DFT results

| compound | symmetry | functional | result |
|---|---|---|---|
| Ra4NpN5 | #79 | r²SCAN | EFG tensor eigenvalue Vzz for Ra 36.4 ×10²¹ V/m²; asymmetry parameter of the electric field gradient at Ra 0.90 |
| Cs2NaBiCl6 | #148 | r²SCAN+rVV10 | EFG tensor eigenvalue Vzz for Cs 0.38 ×10²¹ V/m²; asymmetry parameter of the electric field gradient at Cs 0.00; Cs quadrupolar coupling magnitude 0.032 MHz; highest-frequency Cs NQR line 0.007 MHz; EFG tensor eigenvalue Vzz for Na 0.03 ×10²¹ V/m²; asymmetry parameter of the electric field gradient at Na 0.00 |